Simulation summary

When the (100) surface of HfZrO4 (I-4m2) (8.0 Å film) is calculated with DFT-PBEsol, the average nearest-neighbor distance is 1.989 Å, the vertical distance between the film's topmost and bottommost nuclei is 6.237 Å and the minimum interatomic distance is 1.931 Å.
We ran DFT (LDA) on the (101̄0) surface plane of wurtzite InSb (11.8 Å thick) and found that its average nearest-neighbor distance is 2.772 Å, its vertical distance between the film's topmost and bottommost nuclei is 9.832 Å and its minimum interatomic distance is 2.726 Å.
We ran DFT-PBEsol on the (100) surface of TiTaCo2Si2 (Pmn21) (3.6 Å film) and found that its average nearest-neighbor distance is 2.311 Å, its vertical distance between the film's topmost and bottommost nuclei is 2.261 Å and its minimum interatomic distance is 2.221 Å.
We ran DFT-PBE on the (010) surface plane of monoclinic In₂GaAlAs₄ (Cm) (8.4 Å thick) and found that its average nearest-neighbor distance is 2.521 Å, its vertical distance between the film's topmost and bottommost nuclei is 6.996 Å and its minimum interatomic distance is 2.457 Å.